r2SCAN+rVV10 gives Bi2O2Se (I4/mmm) a density of 9.55 g/cm³, an energy above competing phases of -69 meV/atom and a cohesive energy of 3.78 eV/atom.
vdW-DF-cx predicts that CuI (P-3m1) has a density of 6.13 g/cm³ and an energy above competing phases of 12 meV/atom. Experiment gives CuI (phase not stated) a density of 5.67 g/cm³ (cubic crystals).